We ran MACE-MPA-0 (machine-learned potential) on CdHg2ZnTe4 (I-4) and found that its mean atomic volume is 35.0 Å³ per atom.